crystal	symmetry	method	result
Ta2S3	P6322	r2SCAN	electron density of states mass 1.4 m_e; effective density of conduction states at 300 K 4.3e+19 per cm³; distance to the next conduction band of its spin 0.38 eV; hole mass 0.65 m_e; hole density of states mass 0.80 m_e; effective density of valence states at 300 K 1.8e+19 per cm³
Ca2RuIrSi2	P-4m2	r2SCAN	electrons per atom (filled shells, Ru 4d) 7.7; band centre from the Fermi level (filled shells, Ru 4d) -2.66 eV; electrons per atom (filled shells, Ir 5d) 8.3; band centre from the Fermi level (filled shells, Ir 5d) -3.52 eV; electrons per atom (filled shells, Si 3p) 3.2; band centre from the Fermi level (filled shells, Si 3p) -3.47 eV
BaYCo4O7	Cc	r2SCAN+U	electron mass (along a) 10 m_e; electron mass (along b) 12 m_e
NbPd4Au3	I4/mmm	r2SCAN	interband ε2 (0.5 eV) 41; interband ε2 (0.75 eV) 28; interband ε2 (1 eV) 34; interband ε2 (1.25 eV) 38; interband ε2 (1.5 eV) 46; interband ε2 (2 eV) 44
V2Ru5Ir	Cm	r2SCAN	interband ε2 (0.5 eV) 117; interband ε2 (0.75 eV) 89; interband ε2 (1 eV) 75; interband ε2 (1.25 eV) 57; interband ε2 (1.5 eV) 49; interband ε2 (2 eV) 49
CaCu3V4O12	R-3	r2SCAN+U	shear modulus 119 GPa; Young's modulus 305 GPa; Poisson ratio 0.28; density 5.37 g/cm³; hydrostatic bulk modulus 226 GPa; universal anisotropy index 0.11
ZrTi2Nb2	P2/c	r2SCAN	mean Bader charge (Zr) 0.55 e; mean Bader charge (Ti) 0.60 e; mean Bader charge (Nb) -0.88 e
Fe4ZnAl	Cmcm	r2SCAN	magnetisation 1.59 T; spin polarisation at Fermi level -20 %